* ScSb2Se2S2Br (C2/m, no. 12): LDA calculated band gap 1.1 eV
* RhGeO4 (Cmmm, no. 65), +1% uniaxial strain parallel to [010]: PBEsol lowest zone-center optical phonon frequency (negative if imaginary) 132.6 cm⁻¹